CSi3 (P-4m2, tetragonal), sheared by +6.75% between the [100] and [001] axes by PBEsol (remark: doubtful: it includes the strain energy of another functional's geometry) -> E_strain 22.47 meV per atom
SnBiInTe4, atomically thin sheet, strained +0.75% along both in-plane axes by MACE-MPA-0 (machine-learned potential) -> E_strain 0.687 meV per atom, average in-plane stress (tensile positive) 0.602 N/m
Cr2TeO6 (P42/mnm), +1.5% biaxial strain in the (001) plane by MACE-MPA-0 (machine-learned potential) (remark: not the ground state) -> E_strain 4.642 meV per atom, ⟨σ∥⟩ (tension positive) 4.480 GPa
sinoite (disilicon dinitride oxide), (010)-plane biaxial strain: -1.2% by PBE -> E_strain 3.278 meV per atom, ⟨σ∥⟩ (tension positive) -3.654 GPa
ordered Mo0.25W0.75S0.5Se1.5, atomically thin sheet, strained +1.5% along both in-plane axes by Stillinger-Weber (force field) -> E_strain 6.169 meV per atom, average in-plane stress (tensile positive) 2.079 N/m
ordered Ba0.8Sr0.2ZrO3 (Cmmm, orthorhombic), (001)-plane biaxial strain: +1.5% by PET-MAD-S 1.6 (machine-learned potential) -> E_strain 6.880 meV per atom, ⟨σ∥⟩ (tension positive) 4.857 GPa
Ni5Pd3 (I4/mmm, tetragonal), (001)-plane biaxial strain: +1% by MACE-MPA-0 (machine-learned potential) -> E_strain 1.481 meV per atom, ⟨σ∥⟩ (tension positive) 1.813 GPa
HgZnSe2 (P3m1), +1% biaxial strain in the (0001) plane by r²SCAN -> E_strain 1.401 meV per atom, ⟨σ∥⟩ (tension positive) 0.908 GPa
ordered In0.75Ga0.25Te0.5Se0.5 (C2, monoclinic), uniaxial strain ε = -2.4% along [001] by PBEsol -> E_strain 2.956 meV per atom, uniaxial stress (tension positive) -1.394 GPa
potassium triselenide (Cmc21, orthorhombic), (010)-plane biaxial strain: -2% by CHGNet 0.3.0 (machine-learned potential) (remark: doubtful: it relaxed to a cell whose proportions differ from the given one's by over 8%) -> E_strain 0.558 meV per atom, ⟨σ∥⟩ (tension positive) -0.124 GPa
Sb2Ge3O9, atomically thin sheet, in-plane uniaxial ε = +1%, ⊥ shortest lattice translation by LDA -> E_strain 0.198 meV per atom, σ2D (uniaxial, tensile positive) 0.173 N/m
WTiO4 (Cmmm, orthorhombic), uniaxial strain ε = +0.8% along [010] by CHGNet 0.3.0 (machine-learned potential) (remark: doubtful: it relaxed to a cell whose proportions differ from the given one's by over 8%) -> E_strain 0.533 meV per atom, uniaxial stress (tension positive) 1.775 GPa